Calculated properties

Formula	Case	Theory	Remark	Result
gaseous GaCl(OMe)	name: chloro(methoxo)gallium	PBE0-D3(BJ)//ωB97X-D3(BJ)	not checked against measurements	vertical ionization energy 8.82 eV; adiabatic ionization energy 7.82 eV; vertical electron affinity 1.91 eV; adiabatic electron affinity 2.59 eV; anion vertical detachment energy 3.17 eV
gaseous CoOI	name: iodooxocobalt	CCSD(T)//ωB97X-D3(BJ)	not checked against measurements; includes a large, rough spin-orbit shift	vertical ionization energy 9.70 eV
gaseous WF3Cl3	name: trichlorotrifluorotungsten	r²SCAN-D4//ωB97X-D3(BJ)	not checked against measurements	vertical ionization energy 11.28 eV; adiabatic ionization energy 10.66 eV; vertical electron affinity 3.26 eV; adiabatic electron affinity 3.55 eV; anion vertical detachment energy 3.76 eV
gaseous VMe3	name: trimethylvanadium	ωB97M-V//ωB97X-D3(BJ)	not checked against measurements	vertical ionization energy 8.02 eV; adiabatic ionization energy (the cation is rearranged) 6.51 eV; vertical electron affinity 0.74 eV; adiabatic electron affinity 1.09 eV; anion vertical detachment energy 1.28 eV
gaseous CHI2	name: diiodomethyl radical	r²SCAN-D4//ωB97X-D3(BJ)	not checked against measurements	vertical ionization energy 7.79 eV; vertical electron affinity 0.72 eV; adiabatic electron affinity 1.79 eV; anion vertical detachment energy 2.55 eV
gaseous As(SiH3)2	name: bis(silyl)arsenic	CCSD(T)//ωB97X-D3(BJ)	not checked against measurements	vertical ionization energy 8.81 eV; adiabatic ionization energy (the cation is rearranged) 7.98 eV; vertical electron affinity 2.00 eV; adiabatic electron affinity 2.21 eV; anion vertical detachment energy 2.43 eV
gaseous ZnMe(CF3)	name: methyl(trifluoromethyl)zinc	CCSD(T)//ωB97X-D3(BJ)	-	vertical ionization energy 10.55 eV
gaseous In(NH2)3	name: triamidoindium	B2GP-PLYP-D3(BJ)//ωB97X-D3(BJ)	not checked against measurements	vertical ionization energy 8.98 eV; adiabatic ionization energy 8.36 eV; adiabatic electron affinity 0.47 eV; anion vertical detachment energy 1.26 eV
gaseous RuOCl4	name: tetrachlorooxoruthenium	B2GP-PLYP-D3(BJ)//ωB97X-D3(BJ)	not checked against measurements	vertical ionization energy 10.42 eV; adiabatic ionization energy (the cation is rearranged) 10.69 eV; vertical electron affinity 3.43 eV; adiabatic electron affinity 4.23 eV; anion vertical detachment energy 4.37 eV
gaseous SnCl2I	name: dichloroiodotin	PBE0-D3(BJ)//ωB97X-D3(BJ)	not checked against measurements	vertical ionization energy 9.03 eV; adiabatic ionization energy 8.31 eV; adiabatic electron affinity 3.91 eV
gaseous Cu(allyl)2	name: bis(allyl)copper	PBE0-D3(BJ)//ωB97X-D3(BJ)	not checked against measurements	vertical ionization energy 6.27 eV; adiabatic ionization energy 5.82 eV; vertical electron affinity 0.55 eV; adiabatic electron affinity (the anion is rearranged) 1.78 eV; anion vertical detachment energy (the anion is rearranged) 2.64 eV
gaseous RuH2	name: ruthenium dihydride	PBE0-D3(BJ)//ωB97X-D3(BJ)	not checked against measurements	vertical ionization energy 8.32 eV; adiabatic ionization energy (the cation is rearranged) 7.45 eV; vertical electron affinity 0.48 eV; adiabatic electron affinity 0.87 eV; anion vertical detachment energy 1.88 eV
gaseous WF4Cl2	name: dichlorotetrafluorotungsten	ωB97M-V//ωB97X-D3(BJ)	not checked against measurements	vertical ionization energy 12.55 eV; adiabatic ionization energy 11.18 eV; vertical electron affinity 3.57 eV; adiabatic electron affinity 3.85 eV
gaseous InFBr	name: bromofluoroindium	B2GP-PLYP-D3(BJ)//ωB97X-D3(BJ)	not checked against measurements	vertical ionization energy 9.29 eV; adiabatic ionization energy 8.34 eV; vertical electron affinity 2.75 eV; adiabatic electron affinity 3.28 eV; anion vertical detachment energy 3.63 eV
gaseous RuS2	name: ruthenium disulfide	PBE0-D3(BJ)//ωB97X-D3(BJ)	not checked against measurements; the double hybrid and the other functionals disagree; a ground state's spin is unsure	vertical ionization energy 8.67 eV
gaseous HfCl(OEt)	name: chloro(ethoxo)hafnium	CCSD(T)//ωB97X-D3(BJ)	not checked against measurements; the spin-orbit correction may lower a closed shell slightly too much	vertical ionization energy 7.39 eV; adiabatic ionization energy 6.93 eV; vertical electron affinity 0.50 eV; adiabatic electron affinity 0.68 eV
gaseous HfCl4(SMe2)	name: tetrachloro(dimethyl sulfide)hafnium	ωB97M-V//ωB97X-D3(BJ)	not checked against measurements	vertical ionization energy 10.06 eV; adiabatic ionization energy 9.03 eV; vertical electron affinity 0.50 eV; adiabatic electron affinity 0.87 eV; anion vertical detachment energy 1.59 eV
gaseous Mo(SiH3)F5	name: pentafluoro(silyl)molybdenum	B2GP-PLYP-D3(BJ)//ωB97X-D3(BJ)	not checked against measurements	vertical ionization energy 10.58 eV; adiabatic ionization energy (the cation is rearranged) 6.70 eV; vertical electron affinity 2.75 eV; adiabatic electron affinity 3.55 eV; anion vertical detachment energy 4.17 eV
gaseous CrO2I2	name: diiododioxochromium	B2GP-PLYP-D3(BJ)//ωB97X-D3(BJ)	not checked against measurements; the double hybrid and the other functionals disagree	vertical ionization energy 11.09 eV
gaseous HfCl2	name: hafnium dichloride	r²SCAN-D4//ωB97X-D3(BJ)	not checked against measurements	vertical ionization energy 8.15 eV; adiabatic ionization energy 7.34 eV; vertical electron affinity 1.19 eV; adiabatic electron affinity 1.24 eV; anion vertical detachment energy 1.35 eV
gaseous SiH(OH)3	name: trihydroxysilane	B2GP-PLYP-D3(BJ)//ωB97X-D3(BJ)	not checked against measurements	vertical ionization energy 11.90 eV; adiabatic ionization energy 10.55 eV
gaseous NiCl2(OH2)	name: aquadichloronickel	r²SCAN-D4//ωB97X-D3(BJ)	not checked against measurements	vertical ionization energy 9.76 eV; adiabatic ionization energy 9.95 eV; vertical electron affinity 1.89 eV; adiabatic electron affinity (the anion is in loosely held pieces) 2.33 eV; anion vertical detachment energy (the anion is in loosely held pieces) 3.23 eV
gaseous CuF(vtms)	name: fluoro(vinyltrimethylsilane)copper	PBE0-D3(BJ)//ωB97X-D3(BJ)	not checked against measurements; the double hybrid and the other functionals disagree	vertical ionization energy 9.08 eV; adiabatic ionization energy (the cation is rearranged) 8.55 eV
gaseous TeCl(OEt)	name: chloro(ethoxo)tellurium	B2GP-PLYP-D3(BJ)//ωB97X-D3(BJ)	not checked against measurements	vertical ionization energy 8.37 eV; adiabatic ionization energy 8.16 eV; vertical electron affinity 0.38 eV; adiabatic electron affinity 1.94 eV; anion vertical detachment energy 3.20 eV